First-principles data

* ScCsMo2O8 (P-3m1): GAM (remark: doubtful) directionally averaged hole effective mass (harmonic mean) 3.531 mₑ
* Ba2OSc2Sn2 (I4/mmm), on the lattice of Ba2Y2Sn2O: GGA-PBEsol reflectance (589 nm) 41.59 %, real refractive index (589 nm) 2.817, optical constant k at λ = 589 nm 2.173, real refractive index (193 nm) 1.053, optical constant k at λ = 193 nm 1.332
* Ni2O6Sr (P-31m): rSCAN largest atomic spin magnetic moment 0.235 μ_B
* C4H11NO2S (Pmn21), +2.25% shear strain between [100] and [001]: HSE06+D3 calculated energy band gap 7.79 eV
* AlAs4Ga2In (I-4): r²SCAN elastic stiffness c13 50.67 GPa, elastic stiffness c33 106.7 GPa, elastic stiffness c44 53.27 GPa, Poisson's ratio (Voigt–Reuss–Hill average) 0.251, HV (empirical estimate) 6.273 GPa, polycrystalline P-wave velocity 4.999 km/s
* PdH2 (Fm-3m): r²SCAN mean atomic volume 7.3 Å3/atom
* Zr2Pt2Se7Te (P3m1), +3.6% shear strain between [1-100] and [11-20]: rev-vdW-DF2 DOS within ~0.4 eV of EF 0.291 states/eV per atom, energy difference ΔE with respect to the unstrained lattice 4.258 meV/atom, shearing stress 1.602 GPa
* TiV5C4 (P4/m): SevenNet-l3i5 (machine-learned potential) bulk modulus K 208 GPa